First-principles data

Calculations on NaCd$_{2}$InS$_{4}$ (I-42m, #121) with DFT-PBEsol yield a strong-absorption onset (α = 10 μm⁻¹) of 2.741 eV, a reflectance R at λ = 589 nm of 19.73 %, a real refractive index (589 nm) of 2.570, an extinction coefficient at 589 nm of 0.252, a real refractive index (193 nm) of 2.092 and an extinction coefficient at 193 nm of 1.500.
Calculations on the (11-20) facet of Pb$_{2}$CdSnSe$_{4}$ (R3m, #160) (t$_{film}$ = 10.5 Å) with DFT-HSE06 yield a theoretical VBM–CBM gap of 1.07 eV.
With DFT-r2SCAN, we obtain for Ag replacing Pd (AgPd) (5-fold site) in La$_{2}$Pd$_{3}$InSi$_{4}$ (P-4m2, #115) (1 out of 12) a substitution energy E$_{sub}$ of 1.83 eV.
With BEEF-vdW, we obtain for Li replacing Co (LiCo) in B2 CoAl (Pm-3m, #221) (1 out of 16) a substitution energy E$_{sub}$ of 1.08 eV.
With HISS, we obtain for LaRuIrAsP (C222$_{1}$, #20) a theoretical VBM–CBM gap of 0.00 eV.
With MS-PBEl, we obtain for a neutral Mo vacancy (VMo) (site 1 of 2) in a sheet of TaMo$_{2}$S$_{6}$ (relative to the pure elements, supercell of 27 atoms) (remark: doubtful: it includes the strain energy of another functional's geometry) an E$_{form}$ of 6.66 eV.
With DFT-PBEsol, we obtain for Al replacing In (AlIn) in InGa$_{4}$BAs$_{6}$ (P-4m2, #115) (1 out of 4) a theoretical width of the largest electronic gap close to E$_{F}$ of 0.285 eV and a theoretical ε(lowest unoccupied) − ε(highest occupied) of 0.285 eV.
Calculations on Ru$_{2}$Ni$_{3}$Cu$_{2}$ (R-3m, #166) with DFT-PBEsol yield a lattice parameter a of 2.580 angstrom and a lattice constant c of 42.92 angstrom.